DFT results

LDA predicts that a sheet of MoTe2 (+1% biaxial strain in its plane) has a CBM depth below vacuum of 4.07 eV. HSE06 predicts that an atomically thin sheet of chromium thiophosphate (+1% biaxial strain in its plane) has a CBM depth below vacuum of 4.47 eV. r2SCAN+D4 predicts that an atomically thin sheet of AsPS8Sb2 has a CBM depth below vacuum of 4.61 eV. PBE+D4 predicts that a sheet of AlN has a CBM depth below vacuum of 1.90 eV. rSCAN gives an atomically thin sheet of SSeZr (on the lattice of PtSSe) a CBM depth below vacuum of 5.31 eV. revPBE predicts that a sheet of ScAsSe2Te (remark: doubtful) has a CBM depth below vacuum of 4.25 eV. revTPSS predicts that an atomically thin sheet of PtSe2Te2Zr (-1.5% biaxial strain in its plane) (remark: doubtful) has a CBM depth below vacuum of 4.50 eV. PBE gives an atomically thin sheet of BiSbTe3 (+0.75% biaxial strain in its plane) a CBM depth below vacuum of 4.41 eV. RPBE predicts that a sheet of Ga2SeS (+0.5% biaxial strain in its plane) (remark: doubtful) has a CBM depth below vacuum of 4.10 eV. RPBE gives an atomically thin sheet of ordered Sn0.5Ge0.5Bi2Te4 (remark: doubtful) a CBM depth below vacuum of 4.89 eV. LDA predicts that a sheet of W2MoS6 has a CBM depth below vacuum of 4.17 eV. PBEsol gives an atomically thin sheet of indium monosulfide (+1.5% uniaxial strain in its plane, at right angles to a shortest lattice vector, other dimensions held) a CBM depth below vacuum of 4.55 eV. LDA+SOC gives an atomically thin sheet of arsenic tritelluride (+1.6% biaxial strain in its plane) a CBM depth below vacuum of 4.64 eV. PBE+rVV10L gives an atomically thin sheet of ordered MoS0.5Se1.5 (remark: doubtful) a CBM depth below vacuum of 3.78 eV. PBEsol gives a sheet of HfNI (+1% biaxial strain in its plane) a CBM depth below vacuum of 4.13 eV. PBE gives a sheet of ZnGeBr6 a CBM depth below vacuum of 5.54 eV.